When a sheet of SnGeSe4 is calculated with SCAN (remark: doubtful: it includes the strain energy of another functional's geometry), the E_f is -0.19 eV per atom.